## wet-etch step in which HCl in water breaks the Al-N bond of the AlN cluster model AlCl2(H2O)-NH2, reactants plus 3 explicit H2O, preformed etchant complex conc. 1 M, incoming group attaches to the metal first
PBE0-D3(BJ)/SMD//B3LYP-D4 results
remark: this method missed its lab check; the metal has fewer neighbors than in many solids, so may react far more easily than its film; the metal may hold too few waters; ωB97M-V's barriers on metals are below measured ones
Gibbs free energy of activation ΔG‡ at 25 °C for the greatest climb from the reactants or any previously reached minimum: 84.4 kJ/mol
log10 of the Eyring rate constant per bond (s⁻¹) at 25 °C and 1 M preassociated etchant: -2.0

## a-SiO2 surface at a coverage of 4.1 OH/nm², band of the umbrella of CH3 bonded to C (mixed with the wag of CH2 bonded to C and N; one mode per cell) at the reacting site after the step O-H* + (O)2Hf(NEtMe)2* → (O)3Hf(NEtMe)* + HNEtMe (earlier: Hf(NEtMe)4 binds at O-H and loses NEtMe as HNEtMe, then the grafted group loses NEtMe as HNEtMe to another O-H), cell area 1.5 nm²
PBEsol results
remark: not checked against measurements; one small patch, and a learned potential made the glass; the product may have lower forms; rough, from few k-points
sum of the two in-plane components of the infrared intensity per cell: 10 km/mol

## Mo(110), with half a layer of O in threefold hollows (2×1), one impact of a neutral 25 eV Kr atom, incident along the normal, on a line that passes 0.97 Å from Mo 0.1 Å below the top and 1.70 Å from Mo at the top, slab at 0 K, depths below the host's highest atom, negative above it
r2SCAN molecular dynamics results
remark: one trajectory, not a mean
shortest projectile–atom distance in the 54.9 fs snapshot: 2.01 angstrom
shortest projectile–atom distance in the 87.9 fs snapshot: 2.50 angstrom
shortest projectile–atom distance in the 114.9 fs snapshot: 2.91 angstrom
shortest projectile–atom distance in the 141.9 fs snapshot: 3.23 angstrom
shortest projectile–atom distance in the 189.9 fs snapshot: 3.77 angstrom
shortest projectile–atom distance in the 213.9 fs snapshot: 3.98 angstrom

## uncoated ZrN(100) substrate, ordered monolayer of the thiol C10H5F17S (R-SH → RS* + ½ H2, R = 1H,1H,2H,2H-perfluorodecyl), 3.82 molecules/nm², 2 per cell
optB88-vdW on rev-vdW-DF2 geometries results
remark: not checked against measurements; noisy by about 0.05 eV
substrate workfunction (WF) before SAM deposition: 2.70 eV

## (111)-oriented BaTiO3/BaZrO3 perovskite superlattice, 1 and 1 cation planes in turn, stress-free, space group Fm-3m, pseudocubic axes a ≤ b ≤ c, single domain at 0 K and fixed strain
PBEsol results
remark: the same calculation in r2SCAN+rVV10 missed its lab check
mean static relative permittivity: 117
out-of-plane static relative permittivity: 117
a-axis static dielectric constant: 117
static dielectric constant along b: 117
c-axis static κ: 117

## a-InZnO (In:Zn = 1:5), Zn atom (neighbours O at 1.94, 1.95 and 2.04 Å; nearest metal Zn at 2.76 Å; 1.85 Å from the defect) with the most spin in its sphere at an O vacancy with one H 2.0 Å away (charge 0; as H on metal; the missing O was bonded to 4 Zn; the metals nearest to the vacant site are Zn at 1.9 Å, Zn at 1.9 Å, Zn at 2.3 Å, Zn at 2.4 Å and Zn at 3.4 Å)
LAK on r2SCAN geometries results
remark: not checked against measurements; a learned potential made the glass; it may ionize in a larger cell; the isotropic part lacks core polarization; this form is never the stable one in HSE06
a_iso(⁶⁷Zn): 237 MHz
smallest-magnitude ⁶⁷Zn A-tensor principal component: 226 MHz
principal ⁶⁷Zn hyperfine coupling constant of intermediate magnitude: 228 MHz
largest-magnitude ⁶⁷Zn A-tensor principal component: 256 MHz

## bare Cu2O (111) substrate, surface Cu atom (bonded to O, and to S of the adsorbate; 0.6 Å below the adsorbate-free surface's top heavy atom) beside intact adsorbed EtSH, θ = 0.81 nm⁻²
HSE06 ΔSCF on r2SCAN+rVV10 geometries results
remark: its lab check passed, but had no case like this; another termination may be more stable; the surface is metastable, as it has a lower form; less sure for a transition metal in a compound
Cu 2p3/2 BE shift from the substrate signal: 0.82 eV

## Cl segregated to the Σ3 (111)[1-10] symmetric tilt GB in body-centred cubic W, interstitial, 2.87 solute atoms/nm²
r2SCAN results
remark: the solute changed the boundary's structure
nearest-neighbour Cl–W spacing (minimum): 2.33 angstrom
net Bader charge of the Cl solute atom: -0.98 e
Δδ_n (normal expansion, relative to clean GB): 0.30 angstrom

## SiH3CH2CHCH2* → CH2CHCH2* + SiH3* on the Ni/Si-terminated NiSi(010) surface (b < a < c)
harmonic transition-state theory on rev-vdW-DF2 results
remark: this method missed its lab check on barriers; a much lower path may exist
log10 k_f(200 °C) in s⁻¹: -2.5
log10 k_f(300 °C) in s⁻¹: 0.4
log10 k_f(400 °C) in s⁻¹: 2.4
log₁₀ of the surface reaction probability per collision from the gas phase at 300 °C: 0.0

## SiH2I2* → SiHI2* + H* on the Si-terminated tetragonal WSi2(112) surface with 9.6 CO/nm² preadsorbed, surface cell area 1.24 nm²
harmonic transition-state theory on optB88-vdW//rev-vdW-DF2 results
remark: the same calculation in rev-vdW-DF2 missed its lab check on clean surfaces' barriers; the layer has a lower arrangement that the search missed; the surface itself rearranges; counts from the reactant's rearranged layer; the search may have missed a lower arrangement of the layer; may include a further rebuilding of the surface; the layer is metastable; only an estimate, as no saddle converged
common logarithm of the reaction probability per surface collision from the gas phase at 300 °C, layer blocking not included: -16.6

## cadmium selenide (CdSe) (F-43m, #216), (111)[1-10] shear loading, all other σ_ij = 0
r2SCAN results
bond distance r_Cd–Se (bond with the largest elongation, shear strain 17.5%): 2.669 angstrom
bond distance r_Cd–Se (bond with the largest elongation, shear strain 21%): 2.675 angstrom
bond distance r_Cd–Se (bond with the largest elongation, shear strain 24.5%): 2.681 angstrom
bond distance r_Cd–Se (bond with the largest elongation, shear strain 28%): 2.688 angstrom
bond distance r_Cd–Se (bond with the largest elongation, shear strain 31.5%): 2.697 angstrom
bond distance r_Cd–Se (bond with the largest elongation, shear strain 35%): 2.707 angstrom

## Ge(111) surface with every top-layer atom capped by a single H, recoil ejection of Ge from the surface, 0 K, 1.25 nm² cell, Ge kicked outward along the normal, 4 Ge-Ge bonds to the surface, 2.34 Å below the topmost atom
r2SCAN molecular dynamics results
remark: not checked against measurements
estimated kinetic energy remaining in the outward motion of Ge once free of the surface, given a recoil of 11.12 eV: 0.50 eV